Calculated properties

Crystal & Case & Theory & Remark & Core-level Hf 4f7/2 binding energy (from the vacuum level of the adsorbate-free surface, calibrated to one measured line) [eV] \\
\hline
a-HfO$_{2}$ with OH coverage of 6.7 nm⁻² & surface Hf atom (bonded to 6 O, and to N of the adsorbate; 3.2 Å below the adsorbate-free surface's top heavy atom) beside intact adsorbed MeNH2, θ = 0.84 nm⁻² & PBEsol ΔSCF on r²SCAN+rVV10 geometries & its lab check passed, but had no case like this; one small patch, and a learned potential made the glass; its calibration, in a metal, may not carry over; less sure for a transition metal in a compound & 20.38 \\